Calculated properties

r2SCAN+D3(BJ) run on ZrS2Br2 (space group P-1), sheet, 1 layer finished: formation energy = -1.48 eV per atom